We ran r2SCAN meta-GGA on tetragonal calcium rhodium gallium silicide CaRh2GaSi (I4mm, No. 107) (remark: without LO-TO splitting) and found that its highest zone-center phonon frequency is 372 cm⁻¹.